Simulation summary

Compound, Symmetry, Functional, Formation energy [eV atom⁻¹]
PbTa2Se4, Imm2, r2SCAN, -0.82